Task: estimate the r2SCAN meta-GGA result for Cl substituting for Cu at the (211) twin boundary in θ-CuAl2 (substituting for Cu 0.5 Å from the boundary plane, one solute atom per 0.74 nm²) (remark: not checked against measurements; the solute relaxes over 1 Å off that site).
Answer: E$_{seg}$ relative to a substitutional site in bulk CuAl$_{2}$ (negative if bound) -0.63 eV